{"compound": "Ga3PAs2", "space_group": "Imm2", "method": "PBEsol", "longitudinal sound velocity vl (polycrystalline) [km s⁻¹]": 5.242, "transverse sound velocity vt of the polycrystalline aggregate [km s⁻¹]": 3.060, "ΘD (elastic) [K]": 361.9}
{"compound": "calcium cyanamide (CaCN2)", "space_group": "R-3m", "system": "+4.5% shear deformation between [0001] and [1-100]", "method": "HSE06@PBE", "calculated smallest direct gap [eV]": 5.508}